orthorhombic Fe$_{2}$ZrO$_{5}$ (Cmcm, #63), neutral Zr on the Fe site, 48-atom cell, μ$_{i}$ = μ$_{i}$(pure element) | r²SCAN (remark: doubtful) | formation energy -5.57 eV
monoclinic Bi$_{4}$S$_{2}$TeSeCl$_{4}$ (Cm, #8) | LDA | hole effective mass m$_{h}$* harmonically averaged over directions 1.558 m_e
cubic antiperovskite Sr$_{3}$SnO | r2SCAN+SOC | computed E$_{gap}$ (HOMO-LUMO) 0.029 eV
hexagonal TiAl$_{2}$ (P6$_{3}$/mmc, #194), neutral Ti vacancy, supercell size: 36 atoms, chemical potential limit: Ti-rich | optB88-vdW (remark: doubtful: it includes the strain energy of another functional's geometry) | formation energy 2.62 eV
tetragonal CdHg$_{2}$SeTe$_{2}$ (I$\bar{4}$m2, #119), Al at the Cd position, 1 out of 5 | r2SCAN+D3(BJ)-ATM | computed E$_{gap}$ (HOMO-LUMO) 0.000 eV
trigonal BaMgZn$_{2}$Ga$_{2}$ (P$\bar{3}$m1, #164), Li at the Zn position, 1 out of 18 | SevenNet-0 (machine-learned potential) | substitutional energy -0.03 eV
MgIr2Sn2 (P2/c), Al substituting for Sn (4-fold site), 1 in 12 | rMS-RPBEl (remark: doubtful: it includes the strain energy of another functional's geometry) | substitutional energy -0.55 eV
TlCr5S8 (C2/m), neutral S vacancy (site 3 of 4), 28-atom cell, from the pure elements | r²SCAN (remark: not the ground state) | formation energy 2.79 eV
YCuBC (P4/nmm), (100) surface, 5.3 Å film | HISS (remark: doubtful: it includes the strain energy of another functional's geometry) | surface energy 2.08 J/m2
TiRuIrSn (I-4m2), neutral Ru-on-Ti antisite, 32-atom cell | r2SCAN+SOC | density of states within about 0.4 eV of the Fermi energy 0.371 states/eV per atom
CaCuO2 (Cmcm), (001) surface, 5.7 Å film | HSE (remark: doubtful: it includes the strain energy of another functional's geometry) | surface energy 1.08 J/m2
(010) monoclinic Ga$_{3}$Al$_{3}$Sb$_{2}$PAs$_{3}$ surface (Cm, #8), thickness t = 6.1 Å | HSE | valence band maximum below the vacuum level 5.61 eV